Formula & System & Theory & Ga-Si bond length of the newly formed bond in the product [Å] \\
\hline
H-covered Si(111) & reaction GaCl3(g) + H* → GaCl2* + HCl(g) (exchange with a surface group; the two bonds swap partners) at a surface Si atom, 1.15 nm² supercell & r2SCAN+rVV10 & 2.37 \\